## InGaZnO$_4$ quenched into the amorphous state at 3 K ps⁻¹, Zn atom (neighbours O at 1.94, 1.94, 1.99 and 2.05 Å; H at 2.13 Å; nearest metal Zn at 2.81 Å; 2.13 Å from the defect) at interstitial H (charge 0; as H on metal; nearest metals Zn at 1.8 Å, Zn at 2.1 Å, In at 2.6 Å, Zn at 2.8 Å and In at 3.1 Å)
LAK on r2SCAN geometries results
remark: a learned potential made the glass; the structure isn't a minimum in HSE06; this form is never the stable one in HSE06
s-channel spin population in the atom's projector augmented-wave sphere: -0.006 electrons
p spin population ρ$_p$ inside the atom's PAW sphere: -0.005 electrons
d-projected spin population within the atomic PAW sphere: 0.018 electrons